Computed values

dielectric-dependent r2SCAN hybrid on r2SCAN geometries gives Sb substituting for Si at the interstitial-type Frank partial in Si (space group Fd-3m, no. 227) (Burgers vector 1/3⟨111⟩, line along ⟨110⟩, fault plane (111), core structure: 5/7 ring, with every atom fourfold, one defect per 15.4 Å of line) (remark: the same calculation in r2SCAN missed its lab check) a binding energy to the dislocation in charge state +1 (positive = attractive) of 0.49 eV.